First-principles data

With PBEsol, we obtain for rhombohedral Pb7STe6 (space group R-3m) (under 2 GPa) a cell volume per atom of 31 Å³ per atom.
With LC-ωPBE, we obtain for MgGa2S2Se2 (space group P1) a cell volume per atom of 23 Å³ per atom.
Calculations on tetragonal CrFe2Ni9 (space group P4/mmm) with r2SCAN yield a density of states within about 0.4 eV of the Fermi energy of 0.735 states/eV per atom, an electron spin polarization in an energy window around E_F of -5.35 % and a maximum atom-resolved spin moment of 3.208 μ_B.
Calculations on rhombohedral FeHfLiO6Ti (space group R3) with HSE06 yield a calculated band gap of 3.8 eV.